DFT results

Within DFT (r2SCAN), C on S's site next to Cl on S's site in 2H-MoS2 [P63/mmc] (2H polytype, at the measured lattice, charge -1, C3v symmetry) is found to have an average distance between the defect C atom and 3 neighboring Mo atoms of 1.993 angstrom and a total spin magnetic moment of 0 μB.